At the HSEsol level, SrScPt2Ga2 (P-3m1) shows an electronic DOS in a window of about ±0.2 eV centered on the Fermi energy of 0.493 states/eV per atom.